DFT results

Mn2Ni5Ge [Pbam]; BEEF-vdW; DOS within ~0.4 eV of E_F 0.559 states/eV per atom; degree of spin polarisation around E_F -19.70 %; max. atomic spin moment m_s 3.399 μ_B
Ta3MoGa2C2(11-20) slab [P3m1], 6.2 Å film; HISS+SOC; WF 3.84 eV
Hg3ZnSe4 [I-42m], (100) surface, 12.0 Å film; HSE06; ionization energy 6.56 eV
Ga2Se2Te [I41md], Ti substituting for Ga, 1 in 16; r2SCAN; total spin moment per cell 1 μ_B; max. atomic spin moment m_s 0.864 μ_B
Al3GaSbAs3 [R3m]; r2SCAN; cell volume per atom 24.4 Å^3/atom
tetragonal scheelite bismuth orthovanadate, Ni_V defect, 1 in 4; HSE06 (remark: doubtful: the cells may differ in a second way, such as a distortion that only some of them made, so their differences needn't come from the stated change); energy of substitution 9.93 eV
SrY2F8 [C2]; TM (remark: doubtful); hole conductivity effective mass (directional harmonic mean) 2.714 m0
In2Ga3Al2P7 [R3m], Ge_Al defect (site 1 of 2), 16.7% Ge; HSE06 (remark: doubtful); calculated largest energy gap near the Fermi level 0.795 eV; total spin moment per cell 1 μ_B
MgZr3N4 [I4/mmm]; vdW-DF-cx (remark: doubtful: it includes the strain energy of another functional's geometry); ΔE_f -2.03 eV atom⁻¹
ilmenite-type LN, K_Nb defect, 1 in 8; DD-RSH-CAM; calculated E_LUMO − E_HOMO 0.000 eV; total spin moment per cell 2 μ_B; max. atomic spin moment m_s 0.586 μ_B
Y2Al3S6 [C2]; r2SCAN; DOS within ~0.4 eV of E_F 0.323 states/eV per atom
Ca2Cu3Ga2 [C2/m], Li_Ga defect, 1 in 8; r2SCAN+SOC (remark: doubtful: it includes the strain energy of another functional's geometry); energy of substitution 1.07 eV
InSiTe3, neutral v_Te defect in a sheet, 30-atom cell; HSE06 (remark: doubtful); ionization energy 5.58 eV
thallous fluoride [Pbcm], two-dimensional structure, 1 layer; HSE06@PBE; calculated smallest valence-to-conduction band gap at the same k-point 4.561 eV
Fe3GaSi2 [P6/mmm]; HSE06; DOS within ~0.4 eV of E_F 0.235 states/eV per atom; degree of spin polarisation around E_F -25.28 %; max. atomic spin moment m_s 2.370 μ_B
ZrPd2In, film with its surfaces parallel to the (110) planes, about 7 Å thick, with Pb for the outermost In; r2SCAN (remark: doubtful); DOS within ~0.2 eV of E_F 0.567 states/eV per atom